DFT results

With r2SCAN with the coupling to phonons, we obtain for tetragonal CuCd<sub>4</sub>Se<sub>5</sub> (copper cadmium selenide) (I-4) a Sommerfeld coefficient γ in r2SCAN of 15.29 mJ/(mol K²). Calculations on trigonal Lu<sub>3</sub>P<sub>2</sub>Se (P-3m1) with r2SCAN with the coupling to phonons yield a Sommerfeld coefficient γ in r2SCAN of 3.12 mJ/(mol K²). With r2SCAN with the coupling to phonons, we obtain for Pr5Co2B6 (R-3m) a Sommerfeld coefficient γ in r2SCAN of 9.71 mJ/(mol K²). With r2SCAN with the coupling to phonons, we obtain for tetragonal HoRh<sub>2</sub>Ge<sub>2</sub> (holmium rhodium germanide) (I4/mmm) a Sommerfeld coefficient γ in r2SCAN of 9.04 mJ/(mol K²). With r2SCAN with the coupling to phonons, we obtain for rhombohedral HfTaC<sub>2</sub> (hafnium tantalum carbide) (R-3m) a Sommerfeld coefficient γ in r2SCAN of 3.95 mJ/(mol K²). Calculations on Pb2La4I3 (P-3m1) with r2SCAN with the coupling to phonons yield a Sommerfeld coefficient γ in r2SCAN of 7.24 mJ/(mol K²). Calculations on tetragonal Cu<sub>5</sub>Zn<sub>2</sub>Ge (copper zinc germanide) (I4/mmm) with r2SCAN with the coupling to phonons yield a Sommerfeld coefficient γ in r2SCAN of 6.15 mJ/(mol K²). With r2SCAN with the coupling to phonons, we obtain for epsilon-Ag<sub>3</sub>Sn (Pmmn) a Sommerfeld coefficient γ in r2SCAN of 3.25 mJ/(mol K²). With r2SCAN with the coupling to phonons, we obtain for rhombohedral InSnTe<sub>2</sub> (indium tin telluride) (R-3m) a Sommerfeld coefficient γ in r2SCAN of 7.86 mJ/(mol K²). With r2SCAN with the coupling to phonons, we obtain for PrPtSn (P-62m) a Sommerfeld coefficient γ in r2SCAN of 2.43 mJ/(mol K²). With r2SCAN with the coupling to phonons, we obtain for orthorhombic Hf<sub>3</sub>BN<sub>2</sub> (Immm) a Sommerfeld coefficient γ in r2SCAN of 4.21 mJ/(mol K²). With r2SCAN with the coupling to phonons, we obtain for Ho3S4 (Cmmm) a Sommerfeld coefficient γ in r2SCAN of 4.49 mJ/(mol K²). Calculations on orthorhombic TiNb<sub>3</sub>C<sub>4</sub> (titanium niobium carbide) (Cmmm) with r2SCAN with the coupling to phonons yield a Sommerfeld coefficient γ in r2SCAN of 11.27 mJ/(mol K²). Calculations on monoclinic V<sub>5</sub>C<sub>2</sub> (vanadium carbide) (C2/c) with r2SCAN with the coupling to phonons yield a Sommerfeld coefficient γ in r2SCAN of 7.24 mJ/(mol K²). Calculations on tetragonal Hf<sub>4</sub>N<sub>3</sub> (hafnium nitride) (I4/mmm) with r2SCAN with the coupling to phonons yield a Sommerfeld coefficient γ in r2SCAN of 12.11 mJ/(mol K²). With r2SCAN with the coupling to phonons, we obtain for YPd3S4 (Pm-3n) a Sommerfeld coefficient γ in r2SCAN of 17.75 mJ/(mol K²). With r2SCAN with the coupling to phonons, we obtain for Er2Pd3Ga5 (Cmc21) a Sommerfeld coefficient γ in r2SCAN of 13.15 mJ/(mol K²). Calculations on orthorhombic HfIrSi (hafnium iridium silicide) (Pnma) with r2SCAN with the coupling to phonons yield a Sommerfeld coefficient γ in r2SCAN of 7.57 mJ/(mol K²). With r2SCAN with the coupling to phonons, we obtain for hexagonal Sc<sub>6</sub>Bi<sub>5</sub>Te (scandium bismuth telluride) (P-62m) a Sommerfeld coefficient γ in r2SCAN of 12.89 mJ/(mol K²). Calculations on SrCoAl4 (Pmma) with r2SCAN with the coupling to phonons yield a Sommerfeld coefficient γ in r2SCAN of 6.66 mJ/(mol K²). Calculations on Zr5Al (Cmmm) with r2SCAN with the coupling to phonons yield a Sommerfeld coefficient γ in r2SCAN of 35.72 mJ/(mol K²). Calculations on monoclinic Er<sub>2</sub>Sc<sub>3</sub>S<sub>6</sub> (erbium scandium sulfide) (C2/m) with r2SCAN with the coupling to phonons yield a Sommerfeld coefficient γ in r2SCAN of 15.23 mJ/(mol K²). With r2SCAN with the coupling to phonons, we obtain for tetragonal intermetallic NiZnGa (P4<sub>2</sub>/mmc) a Sommerfeld coefficient γ in r2SCAN of 3.25 mJ/(mol K²). With r2SCAN with the coupling to phonons, we obtain for Hf<sub>2</sub>CS MAX phase (P6<sub>3</sub>/mmc) a Sommerfeld coefficient γ in r2SCAN of 1.54 mJ/(mol K²).